Computed values

## low-density a-InGaZnO₄ (5.24 g/cm³) with interstitial H
HSE06 results
remark: a learned potential made the glass; not checked against measurements
std. dev. over sites of the lowest single-hop barrier for the proton to move to another O, charge +1: 0.32 eV